DFT results

compound & space group & case & observed & functional & B0 [GPa] \\
\hline
Cs4OF2 & #65 & - & - & r²SCAN+rVV10 & 19 \\
TiBr2 & P63/mmc & - & - & r²SCAN+D4 & 20 \\
Bi2Zn2Cs & #139 & - & - & DFT (r2SCAN) & 25 \\
SiS2 & #122 & - & - & DFT (r2SCAN) & 5 \\
Cu2In2Te3I2 & C2 & - & - & r²SCAN+rVV10 & 29 \\
LiRu9Pd2 & P-6m2 & - & - & DFT (r2SCAN) & 235 \\
ZnLiGe2N4 & #82 & - & - & r²SCAN+rVV10 & 132 \\
CaPtSi & P213 & - & - & DFT (r2SCAN) & 92 \\
Al2Cu2Dy & #139 & - & - & DFT (PBEsol) & 105 \\
CdZnAs4 & P21/c & - & - & r²SCAN+rVV10 & 57 \\
Sc3Pt4Zn & P4/mmm & - & - & DFT (r2SCAN) & 159 \\
W2N & P63/mmc & - & - & DFT (r2SCAN) & 375 \\
perovskite TiYO3 & #62 & - & bulk modulus = 163 GPa (GdFeO3-type perovskite, isothermal, from high-pressure compression) & r²SCAN+U & 188 \\
Na2Ni3O7 & P-1 & - & - & r²SCAN+U+rVV10 & 100 \\
SnGaLaO5 & #55 & - & - & DFT (r2SCAN) & 157 \\
BeMgSiS4 & #82 & - & - & r²SCAN+rVV10 & 52 \\
PtIr2Ni2 & #139 & - & - & DFT (r2SCAN) & 270 \\
CrTa4Si3 & #140 & without spin polarization & - & DFT (r2SCAN) & 233 \\
ZnCo8Fe4Mn3 & #221 & - & - & DFT (r2SCAN) & 181 \\
Zr7HfO12S4 & #4 & - & - & DFT (r2SCAN) & 165 \\
Ti3Fe5ZnSn3 & P3m1 & - & - & r²SCAN+rVV10 & 130 \\
Al2SeO6 & P321 & - & - & DFT (r2SCAN) & 222 \\
Zr3Y4O12 & #2 & - & - & DFT (r2SCAN) & 169 \\
TaHfC2 & #166 & - & - & DFT (r2SCAN) & 294 \\
HgPdAc2 & #225 & - & - & DFT (r2SCAN) & 57 \\
Ga4PtW & #22 & - & - & DFT (r2SCAN) & 161 \\
MnMg4Te4S & #82 & - & - & r²SCAN+rVV10 & 43 \\
In4AuSr & #63 & - & - & DFT (r2SCAN) & 52 \\
GaInTl2Te4 & #15 & - & - & r²SCAN+rVV10 & 23 \\
LaO4 & #31 & - & - & r²SCAN+rVV10 & 95 \\
LuCuO3 & Pnma & - & - & r²SCAN+U & 196 \\
delafossite InAgO2 & #166 & - & - & DFT (r2SCAN) & 127 \\